FNO-adsorbed α-cristobalite SiO2 (101) surface, 4.9 single silanol groups/nm², 0.61 intact molecules per nm² by RPBE-D3//r²SCAN+rVV10 (remark: the same calculation in r2SCAN+rVV10 missed its lab check) => ΔE_ads (negative means binding) -0.35 eV
amorphous InGaZnO4 surface carrying 6.9 × 10¹⁴ OH/cm², band of the torsion of OH bonded to Ga (mixed with the bend of OH bonded to two Zn; 2 modes per cell), 1.2 nm² per periodic cell by r²SCAN+rVV10 (remark: such values missed their lab check in r2SCAN+rVV10; one small patch, and a learned potential made the glass) => mean harmonic wavenumber weighted by IR intensity 518 cm-1, harmonic wavenumber after deuteration (H → D) 397 cm-1